HSE06 gives Nd2Zn2SbAsO2 (space group P2/m) an energy of formation of -1.80 eV/atom.